## monoclinic C7H8S (P2_1), under biaxial strain of +2.4% in the (010) plane
r2SCAN+D4 results
hole effective mass (harmonic mean over directions): 5.197 m₀

## anticotunnite Li2O
PBEsol results
remark: doubtful
hole effective mass (harmonic mean over directions): 1.504 m₀

## KGaSnS4 (I-4)
SCAN results
hole effective mass (harmonic mean over directions): 1.246 m₀

## C2H4N2Se2 (P21/c), on the lattice of C2H4N2S2
rVV10 results
remark: doubtful
hole effective mass (harmonic mean over directions): 1.803 m₀

## monoclinic Li2SnGeSe4 (Cm), fixed Li2SnGeS4 cell
PBEsol results
hole effective mass (harmonic mean over directions): 0.265 m₀

## trigonal CaBeAsH (P3m1)
PBEsol results
hole effective mass (harmonic mean over directions): 0.378 m₀
modulus of rigidity (Hill average): 55.52 GPa
isotropic Young's modulus in the Voigt–Reuss–Hill (VRH) scheme: 130.8 GPa
elastic stiffness constant C11: 172.9 GPa
elastic stiffness constant C12: 40.42 GPa

## monoclinic C2H6O6 (P2_1/c), at 1.5 gigapascals
rVV10 results
remark: doubtful
hole effective mass (harmonic mean over directions): 1.676 m₀

## monoclinic C18H8N4O2 (C2/m)
r2SCAN+D3(BJ) results
hole effective mass (harmonic mean over directions): 1.926 m₀

## C16H11N3 (P-1)
LDA results
remark: doubtful
hole effective mass (harmonic mean over directions): 2.725 m₀

## tetragonal Sr2Cu2MgO2Se2 (I4/mmm)
PBEsol results
hole effective mass (harmonic mean over directions): 0.502 m₀

## orthorhombic Na2NiO2 (Immm)
r2SCAN results
hole effective mass (harmonic mean over directions): 3.470 m₀

## trigonal Mg2PbZnS4 (P3m1)
r2SCAN results
remark: doubtful
hole effective mass (harmonic mean over directions): 1.677 m₀

## triclinic GaB4As3PSb (P1), at 12 gigapascals
LDA results
hole effective mass (harmonic mean over directions): 0.239 m₀

## trigonal HfZr2SiC4 (P3m1), at 5 gigapascals
PBEsol results
hole effective mass (harmonic mean over directions): 1.156 m₀

## orthorhombic InGaPAs (Pmm2), under biaxial strain of -1.6% in the (001) plane
r2SCAN results
hole effective mass (harmonic mean over directions): 0.142 m₀
strain energy per atom: 4.333 meV/atom
mean in-plane stress (negative in compression): -1.792 GPa

## monoclinic Hf3ZrS6Se2 (C2/m)
rev-vdW-DF2 results
hole effective mass (harmonic mean over directions): 0.303 m₀